Simulation summary

compound & symmetry & system & theory & remark & result & experiment \\
\hline
wurtzite BeO & #186 & -1% strain applied along the [1-100] axis & evGW0@r2SCAN & - & theoretical E_gap 11.3 eV & unstrained BeO (P63mc): band gap 10.5 eV \\
Al1 As1 Se1 Si1 & #156 & - & rev-vdW-DF2 & - & lowest ω_opt(Γ) (< 0 if imaginary) 65.42 cm⁻¹ & - \\
Sc2PAs & R-3m & - & PET-OMAD-S (machine-learned potential) & without LO-TO splitting & highest optical phonon frequency at Γ 305 cm⁻¹ & - \\
PF3 & Ama2 & at 0.5 GPa & DD-RSH-CAM & - & theoretical direct gap Eg,dir 11.04 eV & - \\